DFT results

PBEsol+DMFT predicts that ZrV₂C₂ (R3̄m) has a highest long-lived on-site d-electron moment in the paramagnetic (PM) phase of 0.122 Bohr magnetons, a largest instantaneous d-shell magnetic moment of 1.752 Bohr magnetons and a ratio of the quasiparticle effective mass to the band mass of 1.187.
PBEsol+DMFT gives Co₂NiAl (Fm3̄m) (under uniaxial strain of -1.6% in the [111] direction) a highest long-lived on-site d-electron moment in the paramagnetic (PM) phase of 0.543 Bohr magnetons, a largest instantaneous d-shell magnetic moment of 1.458 Bohr magnetons and a ratio of the quasiparticle effective mass to the band mass of 1.961.
PBEsol+DMFT gives Y₂Mo₂O₇ pyrochlore (uniaxial strain ∥ [001]: +1.6%, transverse dimensions constant) a highest long-lived on-site d-electron moment in the paramagnetic (PM) phase of 1.702 Bohr magnetons, a largest instantaneous d-shell magnetic moment of 2.159 Bohr magnetons and a ratio of the quasiparticle effective mass to the band mass of 4.756.
PBEsol+DMFT gives SrCu2O3 (Pmmn) (at 5 GPa) a highest long-lived on-site d-electron moment in the paramagnetic (PM) phase of 0.784 Bohr magnetons and a largest instantaneous d-shell magnetic moment of 0.916 Bohr magnetons.
PBEsol+DMFT predicts that Hf₃Co₄Al (R3̄m) has a highest long-lived on-site d-electron moment in the paramagnetic (PM) phase of 0.556 Bohr magnetons, a largest instantaneous d-shell magnetic moment of 1.496 Bohr magnetons and a ratio of the quasiparticle effective mass to the band mass of 1.864.
PBEsol+DMFT predicts that IrCo₃Ag (R3m) has a highest long-lived on-site d-electron moment in the paramagnetic (PM) phase of 1.250 Bohr magnetons, a largest instantaneous d-shell magnetic moment of 1.768 Bohr magnetons and a ratio of the quasiparticle effective mass to the band mass of 2.871.
PBEsol+DMFT predicts that V₄ZrS₁₀ (P3̄m1) (under biaxial strain of -3% in the (0001) plane) has a highest long-lived on-site d-electron moment in the paramagnetic (PM) phase of 0.497 Bohr magnetons, a largest instantaneous d-shell magnetic moment of 1.847 Bohr magnetons and a ratio of the quasiparticle effective mass to the band mass of 1.459.
PBEsol+DMFT gives MnNi₂Al (Cmmm) (lattice parameters set to MnPt₂Al values) a highest long-lived on-site d-electron moment in the paramagnetic (PM) phase of 3.772 Bohr magnetons and a largest instantaneous d-shell magnetic moment of 3.882 Bohr magnetons.
PBEsol+DMFT predicts that MnCo7 (Im-3m) has a highest long-lived on-site d-electron moment in the paramagnetic (PM) phase of 3.170 Bohr magnetons and a largest instantaneous d-shell magnetic moment of 3.419 Bohr magnetons.
PBEsol+DMFT gives LiNi₂ (Imma) a highest long-lived on-site d-electron moment in the paramagnetic (PM) phase of 0.271 Bohr magnetons, a largest instantaneous d-shell magnetic moment of 0.997 Bohr magnetons and a ratio of the quasiparticle effective mass to the band mass of 2.194.
PBEsol+DMFT predicts that CuZn2P2O8 (P-1) (-3.6% biaxial strain in the (100) plane, other dimensions held) has a highest long-lived on-site d-electron moment in the paramagnetic (PM) phase of 0.863 Bohr magnetons and a largest instantaneous d-shell magnetic moment of 0.938 Bohr magnetons.
PBEsol+DMFT predicts that D022 Pd₃In (sheared by +2.4% between the [100] and [001] axes) has a highest long-lived on-site d-electron moment in the paramagnetic (PM) phase of 0.017 Bohr magnetons, a largest instantaneous d-shell magnetic moment of 0.683 Bohr magnetons and a ratio of the quasiparticle effective mass to the band mass of 1.042.